Calculated properties

We ran r2SCAN+D3(BJ)-ATM on ZrMo2O8 (space group Pmn21) (-0.8% biaxial strain in the (001) plane) and found that its mean electronic relative permittivity is 3.484 and its long-wavelength refractive index (mean over directions) is 1.867.
We ran PBEsol on CaZrSiGeO7 (space group P1, #1) and found that its mean electronic relative permittivity is 3.549 and its long-wavelength refractive index (mean over directions) is 1.884.
We ran r2SCAN+D3(BJ) on Mg2HfO4 (space group C2/m, #12) (under biaxial strain of -2.25% in the (100) plane, other dimensions fixed) and found that its mean electronic relative permittivity is 3.204 and its long-wavelength refractive index (mean over directions) is 1.790.
When MgB2GeO6 (space group R-3, #148) is calculated with LDA, the mean electronic relative permittivity is 3.349, the long-wavelength refractive index (mean over directions) is 1.830 and the birefringence (extraordinary less ordinary index) is -0.141.
When Cs2Ac2SeS3 (space group Pm, #6) is calculated with r2SCAN+D4, the mean electronic relative permittivity is 4.199 and the long-wavelength refractive index (mean over directions) is 2.049.
When In2ZnZrN4 (space group Pm) is calculated with PBEsol (remark: doubtful), the mean electronic relative permittivity is 7.719 and the long-wavelength refractive index (mean over directions) is 2.778.
When MgZn3Se2Te2 (space group Cm, #8) is calculated with PBEsol (remark: doubtful), the mean electronic relative permittivity is 7.364 and the long-wavelength refractive index (mean over directions) is 2.714.
When Mg2Zn3CdSe2Te4 (space group C2, #5) is calculated with PBEsol (remark: doubtful), the mean electronic relative permittivity is 7.440 and the long-wavelength refractive index (mean over directions) is 2.728.
When RbSnP (space group R3m, #160) is calculated with PBEsol (remark: doubtful), the mean electronic relative permittivity is 9.321 and the long-wavelength refractive index (mean over directions) is 3.053.
We ran PBEsol on SrCuTeF (space group P4/nmm, #129) (+2.4% [100] uniaxial strain) (remark: doubtful) and found that its mean electronic relative permittivity is 6.959 and its long-wavelength refractive index (mean over directions) is 2.638.
When HfSiGe2O8 (space group C2/m, #12) is calculated with PBEsol, the mean electronic relative permittivity is 4.460, the long-wavelength refractive index (mean over directions) is 2.112 and the lowest optical phonon at the zone centre (negative if imaginary) is 31.81 cm⁻¹.
We ran r2SCAN on zinc metagermanate (space group C2/c, #15) and found that its mean electronic relative permittivity is 3.726 and its long-wavelength refractive index (mean over directions) is 1.930.